Computed values

Task: estimate the dielectric-dependent range-separated hybrid r²SCAN result for substitutional Co on the B site (Co_B) in freestanding monolayer h-BN (remark: such values missed their lab check).
Answer: transition level above valence band (+1/0) 0.84 eV, transition level relative to the vacuum level (+1/0) -7.01 eV, transition level above valence band (0/-1) 4.23 eV and transition level relative to the vacuum level (0/-1) -3.62 eV

Task: estimate the HSE06 hybrid DFT result for Ga on In's site next to a vacancy of In in bixbyite In2O3 in Ia-3 (on the In site with 6 O neighbours at a mean 2.19 Å and the In site with 6 O neighbours at a mean 2.19 Å, net spin 3 μB at charge +2 and 2 μB at charge +1) (remark: the same atoms are lower as another defect).
Answer: transition level above valence band (+2/+1) 0.57 eV and transition level below conduction band (+2/+1) 2.04 eV

In experiments on ZnS (zinc blende, F-43m), the defect level above the valence band is 1.2 eV (for Cu, acceptor).
Q: What does r²SCAN with HSE06 band edges + a polaron self-interaction correction give for a Cu substitutional on Zn in cubic zinc sulphide (remark: less sure for a partly filled d or f shell; the host's gap may be too narrow; this method missed its lab check)?
A: The transition level above valence band (0/-1) is 1.52 eV and the transition level below conduction band (0/-1) is 1.86 eV.

Q: What does HSE06 hybrid DFT give for an interstitial Mn atom in ordered Hf0.5Zr0.5O2 in Cmmm (remark: a lower state may be missing; less sure for a partly filled d or f shell; a charge may not be stable; the host's gap may be too narrow; this method missed its lab check)?
A: The transition level above valence band (0/-3) is 5.07 eV and the transition level below conduction band (0/-3) is 0.29 eV.

Task: estimate the HSE06 hybrid DFT result for a Pt substitutional on B in Al7BN8 in Cm (ordered alloy) (remark: spin-orbit coupling matters here, and is left out; less sure for a partly filled d or f shell; the host's gap may be too narrow).
Answer: transition level above valence band (+2/+1) 0.33 eV, transition level below conduction band (+2/+1) 4.72 eV, transition level above valence band (+1/0) 1.33 eV, transition level below conduction band (+1/0) 3.71 eV, transition level above valence band (0/-1) 2.22 eV and transition level below conduction band (0/-1) 2.83 eV

Q: What does r²SCAN with HSE06 band edges give for an interstitial Pd atom in ordered In0.125Al0.875N in Cm (ordered alloy) (remark: a lower state may be missing; less sure for a partly filled d or f shell; a charge may not be stable; an unsure finite-size correction; the host's gap may be too narrow)?
A: The transition level above valence band (+4/+3) is 0.01 eV and the transition level below conduction band (+4/+3) is 4.52 eV.

Q: What does HSE06 on r²SCAN geometries give for a single Rh impurity atom in a bond-switched amorphous SiO2 network at ordinary density (average of the lowest-energy sites of the cells) (remark: not checked against measurements; the glass is a bond-switching model; inside a band)?
A: The transition level above valence band (+3/+2) is -0.98 eV.

Task: estimate the DD-r²SCAN result for a Hf substitutional on Si adjacent to a N vacancy defect in β-silicon nitride (lowest-energy configuration for each charge state) (remark: not checked against measurements).
Answer: transition level above valence band (+1/0) 2.66 eV, pressure coefficient of the transition level's height above the valence band (+1/0) 9 meV/GPa and pressure coefficient of the transition level's depth below the conduction band (+1/0) 5 meV/GPa